Simulation summary

We ran r²SCAN on P in the symmetric tilt Σ3(112)/[1-10] GB of fcc Rh (solute coverage of one atom per 0.71 nm²) (remark: this method missed its lab check) and found that its segregation energy at the most stable site, relative to a substitutional site in bulk Rh (negative = favorable segregation) is -1.41 eV.